Simulation summary

formula & space group & method & remark & enthalpy of formation [eV/atom] \\
\hline
AgLa$_{2}$P$_{2}$O & C2/m & HSE06 & doubtful: it includes the strain energy of another functional's geometry & -1.82 \\
Sn$_{2}$Sc$_{2}$Y$_{2}$N & I4/mmm & AM05 & doubtful: it includes the strain energy of another functional's geometry & -1.16 \\